Simulation summary

We ran rev-vdW-DF2 on the reaction Ni(CH2CHCH2)2(g) + 12 O3(g) → Ni(s) + 6 CO2(g) + 5 H2(g) + 12 O2(g) (remark: this method missed its lab check, putting depositions too far uphill) and found that its reaction energy without zero-point or thermal corrections is -40.27 eV, its reaction free energy at 200 °C with each gas at 1 bar is -47.11 eV, its reaction free energy at 300 °C with each gas at 1 bar is -48.42 eV and its reaction free energy at 400 °C with each gas at 1 bar is -49.71 eV.